First-principles data

SiH2Cl2 on the Si/Ti-terminated C54 TiSi2(131) surface (a < b < c setting) was studied in rev-vdW-DF2 (remark: some starts fell apart, so it may be short-lived), where its minimum bond length from adsorbed-species silicon to surface titanium equals 2.51 Å, its minimum bond length from adsorbed-species hydrogen to surface titanium equals 1.84 Å, its minimum bond length from adsorbed-species chlorine to surface titanium equals 2.33 Å, its maximum Cl–Si bond distance in the adsorbate equals 2.49 Å and its maximum Si–H bond distance in the adsorbate equals 1.74 Å.